crystal	system	functional	interlayer binding energy of the bilayer [J/m^2]
MoSe2	sheet, two layers, turned 180°, Se over a hollow	PET-OMat-S+D3(BJ) (machine-learned potential)	0.517
Si	2D form, two stacked monolayers, same orientation, silicon over hollow sites	rev-vdW-DF2	1.098
PtSe2	2D form, parallel bilayer, Se-on-Pt stacking	r2SCAN+rVV10	0.293
GaS	2D form, double layer, interlayer rotation 180°, S at the Ga top site	PBE+D3(BJ)	0.277
MoTe2	sheet, two layers, parallel, Te over a hollow	DFT (LDA)	0.227
HfS2	2D form, bilayer, 0° twist, S atop S	PBE+D3(BJ)	0.262
ZrSSe	sheet, two layers, turned 180°, S over Se	PET-MAD-S 1.6+D3(BJ) (machine-learned potential)	0.232
ZrS2	sheet, two layers, turned 180°, S over S	optB88-vdW	0.271